{"formula": "(0001) surface of ruthenium with every fcc hollow occupied by one hydrogen atom", "case": "C atom (bonded to 3 H and C; one of 3 alike) of intact adsorbed (3-aminopropyl)triethoxysilane, coverage 0.63 per nm²", "xc": "PBEsol ΔSCF on r2SCAN+rVV10 geometries", "remark": "its lab check passed, but had no case like this; at best metastable, as a reacted form is lower", "BE(C 1s) relative to the Fermi edge with single-line experimental calibration [eV]": 284.81}
{"formula": "amorphous SiO2 with a surface fluorine density of 4.1 nm⁻²", "case": "C atom (bonded to H and 2 N; C-N 1.32 to 1.33 Å) of intact adsorbed 1,2,4-triazole, coverage 0.69 per nm²", "xc": "r2SCAN ΔSCF on r2SCAN+rVV10 geometries", "remark": "its lab check passed, but had no case like this; one small patch, and a learned potential made the glass; the surface is metastable, as it has a lower form", "C 1s binding energy (referenced to the vacuum level of the adsorbate-free surface, calibrated to one measured line) [eV]": 293.67}
{"formula": "hydroxylated h-La2O3(0001) with 10.0 OH nm⁻²", "case": "C atom (bonded to O and 2 C, and to O of the surface) of intact adsorbed hexafluoroacetylacetone (enol), coverage 0.83 per nm²", "xc": "r2SCAN ΔSCF on r2SCAN+rVV10 geometries", "remark": "its lab check passed, but had no case like this; one of several forms of this termination; the surface is metastable, as it has a lower form; a bond of the surface opens; a little less sure, as it converged slowly", "C 1s binding energy (referenced to the vacuum level of the adsorbate-free surface, calibrated to one measured line) [eV]": 292.02}
{"formula": "surface-hydroxylated m-HfO2(-111) (2.3 OH_t and 2.3 OH_br per nm²)", "case": "C atom (in C11H19O2; bonded to 3 H and C; one of 6 alike) of reacted 2,2,6,6-tetramethyl-3,5-heptanedione (enol) (split into C11H19O2 (on Hf) and H (on O)), coverage 0.57 per nm²", "xc": "r2SCAN ΔSCF on r2SCAN+rVV10 geometries", "remark": "its lab check passed, but had no case like this; other products may be lower", "C 1s binding energy (referenced to the vacuum level of the adsorbate-free surface, calibrated to one measured line) [eV]": 289.91}
{"formula": "hydroxylated w-ZnO(0001) with a bridging OH coverage of 5.6 nm⁻²", "case": "C atom (in CH3Zn; bonded to 3 H and Zn) of the adsorbed product of the step O-H* + ZnMe2 → O-ZnMe* + CH4, coverage 0.92 per nm²", "xc": "HSE06 ΔSCF on r2SCAN+rVV10 geometries", "remark": "its lab check passed, but had no case like this; the slab has an unscreened polarization field; the slab's own field lowers the top's lines by roughly 0.2 eV against the substrate's; the product may have lower forms", "C 1s binding energy (referenced to the vacuum level of the adsorbate-free surface, calibrated to one measured line) [eV]": 287.14}
{"formula": "(2×1)-reconstructed Ge(100) surface with each dimer atom capped by one H", "case": "C atom (in C6H18N3Sn; bonded to 3 H and N; one of 6 alike) of the adsorbed product of the step Ge-H* + Sn(NMe2)4 → Ge-Sn(NMe2)3* + HNMe2, coverage 0.78 per nm²", "xc": "PBEsol ΔSCF on r2SCAN+rVV10 geometries", "remark": "its lab check passed, but had no case like this; the product may have lower forms", "C 1s binding energy (referenced to the vacuum level of the adsorbate-free surface, calibrated to one measured line) [eV]": 289.77}
{"formula": "pristine Cu(111)", "case": "C atom (bonded to 3 H and C) of intact adsorbed BuPO3H2, coverage 0.67 per nm²", "xc": "PBEsol ΔSCF on r2SCAN+rVV10 geometries", "remark": "its lab check passed, but had no case like this", "BE(C 1s) relative to the Fermi edge with single-line experimental calibration [eV]": 284.42}
{"formula": "(2×1)-reconstructed bare diamond(100) surface with unbuckled dimers", "case": "surface C atom (bonded to 3 C, and to O of the adsorbate; 0.1 Å above the adsorbate-free surface's top heavy atom) beside reacted EtOH (split into C2H5O (on C) and H (on C)), coverage 0.99 per nm²", "xc": "PBEsol ΔSCF on r2SCAN+rVV10 geometries", "remark": "other products may be lower", "C 1s binding energy (referenced to the vacuum level of the adsorbate-free surface, calibrated to one measured line) [eV]": 292.01, "C 1s core-level shift with respect to the substrate line [eV]": 0.95}
{"formula": "clean (101)-oriented anatase-type TiO2 surface", "case": "C atom (bonded to N and 2 C; C-N 1.35 Å, C-C 1.40 to 1.41 Å) of intact adsorbed benzotriazole, coverage 0.86 per nm²", "xc": "PBEsol ΔSCF on r2SCAN+rVV10 geometries", "remark": "its lab check passed, but had no case like this", "C 1s binding energy (referenced to the vacuum level of the adsorbate-free surface, calibrated to one measured line) [eV]": 291.50}
{"formula": "CH3-terminated Si(111) (one CH3 per surface Si atom)", "case": "C atom (in CF2; bonded to 2 F, and to C and Si of the surface) of reacted CF2 (turned into C2H3F2 (with CH3 from the slab, on Si)), coverage 0.87 per nm²", "xc": "HSE06 ΔSCF on r2SCAN+rVV10 geometries", "remark": "other products may be lower", "C 1s binding energy (referenced to the vacuum level of the adsorbate-free surface, calibrated to one measured line) [eV]": 292.65}
{"formula": "bare W(110)", "case": "C atom (bonded to H, 2 C and Mg; one of 2 alike) of intact adsorbed MgCp2, coverage 0.88 per nm²", "xc": "r2SCAN ΔSCF on r2SCAN+rVV10 geometries", "remark": "its lab check passed, but had no case like this; partly dissociated, with a bond stretched by over 18%", "BE(C 1s) relative to the Fermi edge with single-line experimental calibration [eV]": 284.29}
{"formula": "NiSi(010) (clean surface, Pnma indexing, b = shortest axis)", "case": "C atom (bonded to 3 H and N; one of 6 alike) of intact adsorbed ZrCp(NMe2)3, coverage 0.44 per nm²", "xc": "PBEsol ΔSCF on r2SCAN+rVV10 geometries", "remark": "its lab check passed, but had no case like this; the thin slab distorts; the surface is metastable, as it has a lower form; partly dissociated, with a bond stretched by over 18%; a charge-transfer final state, so the main line may lie higher", "BE(C 1s) relative to the Fermi edge with single-line experimental calibration [eV]": 286.06}
{"formula": "hydroxylated (0001) surface of α-Al2O3 with a bridging OH density of 15.3 nm⁻²", "case": "C atom (in a molecule with no bond to the surface; bonded to 3 C and Hf; one of 2 alike) of intact adsorbed Hf(MeCp)2Me(OMe), coverage 0.73 per nm²", "xc": "HSE06 ΔSCF on r2SCAN+rVV10 geometries", "remark": "its lab check passed, but had no case like this", "C 1s binding energy (referenced to the vacuum level of the adsorbate-free surface, calibrated to one measured line) [eV]": 289.23}
{"formula": "pristine Co(0001)", "case": "C atom (bonded to H, O and C, and to Co of the surface) of intact adsorbed butanal, coverage 1.19 per nm²", "xc": "r2SCAN ΔSCF on r2SCAN+rVV10 geometries", "remark": "its lab check passed, but had no case like this", "BE(C 1s) relative to the Fermi edge with single-line experimental calibration [eV]": 284.63}
{"formula": "clean bixbyite In2O3(111) surface", "case": "C atom (bonded to O and 2 C, and to O of the surface) of intact adsorbed acetylacetone (enol), coverage 0.56 per nm²", "xc": "HSE06 ΔSCF on r2SCAN+rVV10 geometries", "remark": "at best metastable, as a reacted form is lower", "C 1s binding energy (referenced to the vacuum level of the adsorbate-free surface, calibrated to one measured line) [eV]": 292.96}
{"formula": "bare monoclinic ZrO2(-111)", "case": "C atom (in C3H5O2; bonded to 2 H and 2 C) of reacted EtCOOH (split into C3H5O2 (on Zr) and H (on O)), coverage 0.75 per nm²", "xc": "r2SCAN ΔSCF on r2SCAN+rVV10 geometries", "remark": "its lab check passed, but had no case like this; other products may be lower", "C 1s binding energy (referenced to the vacuum level of the adsorbate-free surface, calibrated to one measured line) [eV]": 290.34}
{"formula": "bare TiSi2 (001) substrate (C54 phase)", "case": "C atom (bonded to 3 H and B, and to Ti of the surface; one of 2 alike) of intact adsorbed BMe3, coverage 0.64 per nm²", "xc": "PBEsol ΔSCF on r2SCAN+rVV10 geometries", "remark": "its lab check passed, but had no case like this; the thin slab distorts; the surface is metastable, as it has a lower form; a bond of the surface opens", "BE(C 1s) relative to the Fermi edge with single-line experimental calibration [eV]": 284.32}
{"formula": "pristine Ta(110)", "case": "C atom (bonded to 3 F and C; one of 2 alike) of intact adsorbed hexafluoroacetylacetone (enol), coverage 0.81 per nm²", "xc": "r2SCAN ΔSCF on r2SCAN+rVV10 geometries", "remark": "its lab check passed, but had no case like this", "BE(C 1s) relative to the Fermi edge with single-line experimental calibration [eV]": 291.63}
{"formula": "pristine Pt(111)", "case": "C atom (in C12H9Co2O6; bonded to 2 C, and to 2 Pt of the surface) of reacted dicobalt hexacarbonyl tert-butylacetylene (split into C12H9Co2O6 (on Pt) and H (on Pt)), coverage 0.94 per nm²", "xc": "RPBE ΔSCF on r2SCAN+rVV10 geometries", "remark": "its lab check passed, but had no case like this; other products may be lower", "BE(C 1s) relative to the Fermi edge with single-line experimental calibration [eV]": 283.94}
{"formula": "bare β-Si3N4(0001)", "case": "C atom (bonded to 2 H, C and Ga; one of 2 alike) of intact adsorbed GaEt3, coverage 0.67 per nm²", "xc": "PBEsol ΔSCF on r2SCAN+rVV10 geometries", "remark": "its lab check passed, but had no case like this; the surface is metastable, as it has a lower form; partly dissociated, with a bond stretched by over 18%; at best metastable, as a reacted form is lower", "C 1s binding energy (referenced to the vacuum level of the adsorbate-free surface, calibrated to one measured line) [eV]": 289.94}
{"formula": "Ir(111), with a quarter layer of O in fcc hollows (2×2)", "case": "C atom (bonded to 3 H and Si; one of 2 alike) of intact adsorbed SiMe2Cl2, coverage 0.98 per nm²", "xc": "r2SCAN ΔSCF on r2SCAN+rVV10 geometries", "remark": "its lab check passed, but had no case like this; at best metastable, as a reacted form is lower", "BE(C 1s) relative to the Fermi edge with single-line experimental calibration [eV]": 284.05}
{"formula": "amorphous Ta2O5 bearing 4.7 OH groups per square nanometer", "case": "C atom (in C3H8AlO2; bonded to H, O and 2 C) of the adsorbed product of the step O-AlMe(OiPr)* + H2O → O-Al(OH)(OiPr)* + CH4 (earlier: AlMe2(OiPr) monomer binds at O-H and loses Me as CH4), coverage 0.79 per nm²", "xc": "HSE06 ΔSCF on r2SCAN+rVV10 geometries", "remark": "its lab check passed, but had no case like this; one small patch, and a learned potential made the glass; the surface is metastable, as it has a lower form; the product may have lower forms", "C 1s binding energy (referenced to the vacuum level of the adsorbate-free surface, calibrated to one measured line) [eV]": 290.82}
{"formula": "hydrogen-passivated Si0.5Ge0.5(100)-2×1 surface (one H on each dimer atom)", "case": "C atom (in C4H9O; bonded to 3 H and C; one of 3 alike) of reacted tBuOH (split into C4H9O (on Si) and H (on Ge)), coverage 0.82 per nm²", "xc": "HSE06 ΔSCF on r2SCAN+rVV10 geometries", "remark": "one random arrangement of the alloy; other products may be lower", "C 1s binding energy (referenced to the vacuum level of the adsorbate-free surface, calibrated to one measured line) [eV]": 289.49}
{"formula": "bare TiN(100)", "case": "C atom (in C4H12NSi; bonded to 3 H and C; one of 3 alike) of the adsorbed product of the step SiH2(NHtBu)2 → SiH2(NHtBu)* + NHtBu*, coverage 0.86 per nm²", "xc": "r2SCAN ΔSCF on r2SCAN+rVV10 geometries", "remark": "its lab check passed, but had no case like this; the program warned about the relaxation's electronic state; the product may have lower forms; the hole is probably overscreened in this small cell", "BE(C 1s) relative to the Fermi edge with single-line experimental calibration [eV]": 286.34}
{"formula": "bare (11-20) face of 4H-SiC", "case": "C atom (in C4H12NSi; bonded to 3 H and N; one of 2 alike) of reacted SiMe3(NMe2) (split into C4H12NSi (on C and Si) and CH3 (on Si)), coverage 0.93 per nm²", "xc": "PBEsol ΔSCF on r2SCAN+rVV10 geometries", "remark": "its lab check passed, but had no case like this; other products may be lower", "C 1s binding energy (referenced to the vacuum level of the adsorbate-free surface, calibrated to one measured line) [eV]": 291.11, "C 1s core-level shift with respect to the substrate line [eV]": 3.01}
{"formula": "bare GaAs(110)", "case": "C atom (bonded to 3 H and C; one of 2 alike) of intact adsorbed iPrOH, coverage 0.74 per nm²", "xc": "HSE06 ΔSCF on r2SCAN+rVV10 geometries", "remark": "its lab check passed, but had no case like this", "C 1s binding energy (referenced to the vacuum level of the adsorbate-free surface, calibrated to one measured line) [eV]": 290.23}
{"formula": "pristine Ti(0001)", "case": "C atom (in C5H7O; bonded to 2 C and O, and to 2 Ti of the surface) of reacted acetylacetone (enol) (split into C5H7O (on Ti), O (on Ti) and H (on Ti)), coverage 0.84 per nm²", "xc": "PBEsol ΔSCF on r2SCAN+rVV10 geometries", "remark": "its lab check passed, but had no case like this; other products may be lower", "BE(C 1s) relative to the Fermi edge with single-line experimental calibration [eV]": 285.62}